| compound | symmetry | system | method | remark | result |
|---|---|---|---|---|---|
| low-cristobalite SiO2 (101) facet terminated by single silanols at 4.9/nm² | - | W atom (in CH3Cl3W; bonded to C and 3 Cl, and to O of the surface) of the adsorbed product of the step O-WCl4* + AlMe3 → O-WMeCl3* + AlMe2Cl (earlier: WCl5 binds at O-H and loses Cl as HCl), surface coverage 0.61 nm⁻² | r2SCAN ΔSCF on r2SCAN+rVV10 geometries | its lab check passed, but had no case like this; its calibration, in a metal, may not carry over; the product may have lower forms; about the mean of a spin-split line; less sure for a transition metal in a compound | W 4f7/2 binding energy (referenced to the vacuum level of the adsorbate-free surface, calibrated to one measured line) 40.54 eV |
| gaseous GeOCl | - | name: chlorooxogermanium | G0W0@ωB97X-D3(BJ)//ωB97X-D3(BJ) | not checked against measurements | binding energy of occupied level 7, counted from the highest, with levels of like energy grouped 13.2 eV; binding energy of occupied level 8, counted from the highest, with levels of like energy grouped 14.2 eV; binding energy of occupied level 9, counted from the highest, with levels of like energy grouped 16.6 eV; binding energy of occupied level 10, counted from the highest, with levels of like energy grouped 17.3 eV; binding energy of occupied level 11, counted from the highest, with levels of like energy grouped 25.7 eV; binding energy of occupied level 12, counted from the highest, with levels of like energy grouped 28.2 eV |
| monoclinic hafnium(IV) oxide | - | O-site F adjacent to Hf-site Ti, 3-coordinate O site, mean O–Hf bond length 2.08 Å, spin-only moments 1 μB (charge 0) and 2 μB (charge -1) | DD-r2SCAN | - | ΔQ (0/-1) 1.45 amu^½ Å; largest atom displacement on changing charge state, 0/-1 0.12 Å |
| In_P defect close to the pseudomorphic In0.5Ga0.5As-on-InP(001) interface | - | in InP, 5.2 Å from interface 1, bonded to 4 In atoms | HSE06 | one site in one model | net spin moment, q = -2 0.00 μB; shortest bond distance from the In atom, to a neighboring In, charge state -2 2.642 Å; IAO atomic charge of In for the defect in charge state -2 -0.44 e |
| TaSi2 | P6222 | O trapped at a vacancy of Ta, O next to 3 Si, including the vacancy's formation, O taken from H2O with release of H2, removed Ta referred to the pure element | r2SCAN+rVV10 on rescaled r2SCAN geometries | not checked against measurements | heat of solution without zero-point correction 3.97 eV; solution energy with zero-point vibrational energy (ZPVE) evaluated at the r2SCAN level 3.74 eV |
| amorphous InZnO_x (In/Zn = 1/3) | - | O atom (bonded to 1 In and 3 Zn; 3.95 Å from the defect) at an O vacancy holding two H (charge +2; as one H on metal and a hydroxyl; the missing O was bonded to 3 In and 1 Zn; nearest metals Zn at 1.7 Å, In at 2.0 Å, In at 2.6 Å, In at 3.0 Å and In at 3.6 Å) | r2SCAN | not checked against measurements; a learned potential made the glass; without the cell's charged background, about 0.2 eV higher per unit of positive charge; with the core hole its sign may differ | initial-state O 1s binding energy relative to the average for oxygen in the defect-free film 0.05 eV; initial-state O 1s core-level binding energy shift relative to the same atom in the defect-free structure 0.01 eV |
| bare rutile TiO2(110) | - | surface Ti atom (bonded to 5 O, and to N of the adsorbate; 0.7 Å below the adsorbate-free surface's top heavy atom) beside the adsorbed product of the step SiH3(NiPr2) → SiH3* + NiPr2*, coverage 0.87 per nm² | r2SCAN ΔSCF on r2SCAN+rVV10 geometries | its lab check passed, but had no case like this; its calibration, in a metal, may not carry over; the product may have lower forms; less sure for a transition metal in a compound | Ti 2p3/2 binding energy (referenced to the vacuum level of the adsorbate-free surface, calibrated to one measured line) 463.13 eV |
| the reaction chd* → cyclo[CH2CHCHCHCHCH]* + H* on Mo(110) precovered with 5.3 I per nm² | - | 1.12 nm² cell, chd: 1,3-cyclohexadiene | harmonic transition-state theory on optB88-vdW//rev-vdW-DF2 | the same calculation in rev-vdW-DF2 missed its lab check on clean surfaces' barriers; the layer rearranges into a higher form than its reference, and a lower one may exist; may be too fast, as any rise to the separated fragments isn't counted | 200 °C forward rate constant, log10(k/s⁻¹) 12.7; 300 °C forward rate constant, log10(k/s⁻¹) 12.8; 400 °C forward rate constant, log10(k/s⁻¹) 12.9 |
| freestanding Hf0.5Zr0.5O2 membrane with (001) faces and 2 cation layers, derived from the antipolar orthorhombic Pbca polymorph | - | indexed with a = 10.0 Å, b = 5.2 Å, c = 5.1 Å, alternating Hf/Zr layers, no adsorbates | r2SCAN+rVV10 | not checked against measurements; the film left that phase as it relaxed, and what it became depends on the search | effective coordination number in cation layer 1 from the surface, averaged over both faces 4.7 |
| gaseous CoCp(vtms)⁻ | - | anion of: (cyclopentadienyl)(vinyltrimethylsilane)cobalt | ωB97M-V//ωB97X-D3(BJ) | - | ground state multiplicity M 2 |
| cubic yttrium sesquioxide | Ia-3 | Y-site Bi, 6-coordinate Y site, mean Y–O bond length 2.28 Å, spin-only moments 0 μB (charge +2) and 1 μB (charge +1) | DD-r2SCAN + one-dimensional multiphonon theory with HSE06 coupling | one charge is never the lowest (negative U); the host also self-traps holes; such values missed their lab check badly, and real capture can be far faster | direct non-radiative multiphonon capture cross-section for holes at 300 K, defect initially in charge state +1 2.7e-23 cm² |
| aluminium arsenide | F-43m | As knock-on, struck atom bonded to 4 Al, 18.8 eV transferred, single event, 144 atoms per cell, 0 K, initial momentum along [0.32 -0.48 1], 26° off the direction to a bonded atom, Al lying 2.2 Å downrange at a lateral offset of 1.1 Å | r2SCAN molecular dynamics | - | final N_vac(Al) 1; final N_vac(As) 0.00; final N_int + N_off-site + N_antisite 1; number of replacement atoms (excluding antisites) 0.00; final PKA displacement 0.2 Å |